First-principles data

Ba2Cu2O3 [C2/m], (100) surface plane, 19.4-Å-thick slab; hybrid DFT (HSE06); electron affinity 1.17 eV
Hf8Si [I4/mmm]; DFT (PBEsol); bulk modulus 118 GPa
imiterite (Ag2HgS2), (010) surface plane, 11.8-Å-thick slab; PET-MAD-S 1.6+D3(BJ) (machine-learned potential); surface energy 0.65 J/m²
Nb6Mo5Mn [Immm], (001) surface plane, 6.7-Å-thick slab; DFT (r2SCAN); surface energy 2.88 J/m²
La3Y5Bi4As2Te2 [Cm]; DFT (PBEsol); density of states within about 0.4 eV of the Fermi level 0.342 states/eV per atom; energy of mixing from La4Bi2AsTe and Y4Bi2AsTe in the P2/m structure 20.30 meV/atom
Mg3Y3PdAuCu [P3]; AM05; density of states within about 0.4 eV of the Fermi level 0.766 states/eV per atom
Nb3In [P4/mmm], (110) surface plane, 4.8-Å-thick slab; DFT (r2SCAN); mean distance to the nearest neighbour 2.726 Å; distance between the film's outermost nuclei 3.509 Å; shortest distance between two atoms 2.621 Å
MgCd3Te3Se [R3m]; hybrid DFT (HSE06); bulk modulus 41 GPa
CaPd2Au4 [I4/mmm]; PET-MAD-S 1.6 (machine-learned potential); shear modulus (Hill average) 29.66 GPa; Young's modulus (Hill average) 81.68 GPa; elastic constant C11 142.0 GPa; elastic constant C12 103.5 GPa; elastic constant C13 80.34 GPa; elastic constant C33 182.8 GPa
Ba2La4Sb3O2 [I4/mmm]; BEEF-vdW (remark: doubtful: it includes the strain energy of another functional's geometry); formation energy -1.78 eV per atom
NbW6Mo5 [Immm], (001) surface plane, 20.1-Å-thick slab; r2SCAN+SOC (remark: doubtful: it includes the strain energy of another functional's geometry); surface energy 3.32 J/m²
AgInSe2 [R-3m], Cd substituting for Ag, 1 in 7; hybrid DFT (HSE06); calculated gap between filled and empty levels 0.000 eV
Hf2TiTe6 [C2/m]; optB88-vdW (remark: doubtful: it includes the strain energy of another functional's geometry); formation energy -0.80 eV per atom
Mo4SSe2Te5 [P3m1], neutral fluorine interstitial defect (F_{i}), 36 atoms per supercell; r2SCAN+rVV10; largest shift of a host atom 1.208 Å
YMn2PN [Cmcm], (100) surface, 7.1 Å film; DFT-LDA; work function 3.72 eV
MgPt2Ni [I4/mmm]; r2SCAN+rVV10 (remark: doubtful: it includes the strain energy of another functional's geometry); formation energy -0.47 eV per atom
Al5Si [P-62m], (10-10) surface plane, 16.9-Å-thick slab; HSE12s (remark: doubtful: it includes the strain energy of another functional's geometry); surface energy 1.03 J/m²
Nb4W2Mo3 [P-3m1], (11-20) surface plane, 6.8-Å-thick slab; DFT (r2SCAN); density of states within about 0.2 eV of the Fermi level 1.002 states/eV per atom
Cs2GeBr6 [Fm-3m], (110) surface plane, 15.1-Å-thick slab; hybrid DFT (HSE06); calculated band gap 2.23 eV
Sc4FeCo3 [I4/mmm]; DFT (PBEsol); formation energy -0.29 eV per atom
MgCd4S2Te3 [R3m], substitutional zinc impurity at the cadmium site (Zn_{Cd}) (site 3 of 4), 25% Zn-doped; DFT (r2SCAN); calculated widest gap near the Fermi level 0.391 eV; calculated gap between filled and empty levels 0.391 eV
CaTiO3 [Imma], neutral missing oxygen atom (v_{O}) (3-fold site), 40 atoms per supercell; DFT (r2SCAN) (remark: doubtful: the moment doesn't fit the electron count, so bands are partly filled on this k-mesh); net spin moment of the cell 1.557 μB; largest spin moment on one atom 0.111 μB
RbAgPtF6 [P312], neutral oxygen interstitial defect (O_{i}), 27 atoms per supercell; HSE12s; calculated widest gap near the Fermi level 4.172 eV; calculated gap between filled and empty levels 4.172 eV
ordered InP0.25As0.75 [Pmn21], (100) surface plane, 4.3-Å-thick slab; hybrid DFT (HSE06); surface energy 0.46 J/m²
SrNiGa3 [I4mm]; PET-OMat-S (machine-learned potential); formation energy -0.43 eV per atom
CaZn2GaSi [I-4m2], (100) surface plane, 8.0-Å-thick slab; HSEsol (remark: doubtful: it includes the strain energy of another functional's geometry); surface energy 0.88 J/m²
Pb5STe4 [R-3m], (11-20) surface, 4.5 Å film; DFT (r2SCAN); surface energy 0.21 J/m²
TiRuFeAl [F-43m]; DFT (PBEsol); lattice constant a 5.911 Å
TiSi3TaC5 [P3m1], substitutional zirconium impurity at the tantalum site (Zr_{Ta}), 1 out of 4; PET-OMAD-S (machine-learned potential); substitution energy -0.08 eV
MnGa2O4 [C2/m], (110) surface plane, 11.5-Å-thick slab; DFT (r2SCAN) (remark: not the ground state); magnetic moment 0.71 μB per atom
Lu3AlN [Pm-3m]; MGGAC; calculated band gap 0.00 eV
PdNi2Si4 [R-3m], (11-20) surface, 9.1 Å film; DFT (PBEsol); work function 4.75 eV